DFT results

DFT-PBEsol run on Cd2 Mg2 Se1 Te3 [Fmm2] finished: transverse acoustic velocity v_T in polycrystalline form = 1.667 km s⁻¹, Θ_D (elastic) = 175.9 K
r2SCAN+rVV10 run on F5 Fr2 Nb1 O1 [I4mm], -1.5% uniaxial strain along [100] finished: computed energy band gap = 4.96 eV